First-principles data

## Ga4SeS3 in Cm
PBEsol+D3(BJ) results
atomic volume: 21 Å3/atom

## CaCN2 in P63/mmc
DFT-HSE06 results
theoretical lowest direct band-gap energy E_dir: 4.806 eV